Simulation summary

We ran PET-OMAD-S (machine-learned potential) on tetragonal Hf3NbRu2Zn2 (#107) and found that its shear modulus (Hill average) is 58.40 GPa, its Young's modulus (Hill average) is 155.3 GPa, its highest zone-centre vibration of the computed cell is 213.4 cm⁻¹, its energy of mixing from Hf2RuZn and Nb2RuZn in the P4/mmm structure is 21.39 meV/atom, its Poisson's ratio (Hill average) is 0.330 and its longitudinal speed of sound in a polycrystal is 4.384 km/s.
We ran SevenNet-l3i5 (machine-learned potential) on cubic ScPtCo4 (#216) and found that its shear modulus (Hill average) is 61.26 GPa, its Young's modulus (Hill average) is 164.0 GPa, its elastic constant C11 is 252.2 GPa, its elastic constant C12 is 127.4 GPa, its elastic constant C44 is 60.50 GPa and its Poisson's ratio (Hill average) is 0.338.